Simulation summary

Formula; System; Theory; Remark; ⁷¹Ga quadrupole coupling C_Q (eQV_zz/h) [MHz]
a-InGaZnO (In:Ga:Zn = 1:2:1); "Ga atom (bonded to 4 O; 3.43 Å from the defect) at interstitial H (charge -1; as H on metal; nearest metals In at 1.8 Å, In at 2.6 Å, In at 3.2 Å, In at 3.4 Å and Ga at 3.4 Å)"; HSE06 on r²SCAN geometries; "such values missed their lab check; a learned potential made the glass; usually not the lowest form at this charge"; -14.3
a-InGaZnO (In:Ga:Zn = 1:1:4); "Ga atom (bonded to 5 O; 3.62 Å from the defect) at an O vacancy (charge +2; the missing O was bonded to 1 In and 3 Zn; nearest metals Zn at 2.4 Å, Zn at 2.4 Å, Zn at 2.4 Å, In at 2.6 Å and Zn at 3.1 Å)"; HSE06 on r²SCAN geometries; "such values missed their lab check; a learned potential made the glass; includes a lasting rearrangement of the glass"; 20.9